First-principles data

## RbSi2N2I3 (space group Pmmn), on the lattice of RbC2N2I3
PBEsol results
density of states within about 0.4 eV of the Fermi level: 0.506 states/eV per atom

## TiMo2Ni9 (space group Fmmm)
HSEsol results
density of states within about 0.4 eV of the Fermi level: 0.403 states/eV per atom

## Y₂SbTe (space group C2/m, #12)
r2SCAN results
density of states within about 0.4 eV of the Fermi level: 0.402 states/eV per atom

## In₅YMg₂O₂ (space group I4/mmm, #139)
r2SCAN+rVV10 results
density of states within about 0.4 eV of the Fermi level: 0.392 states/eV per atom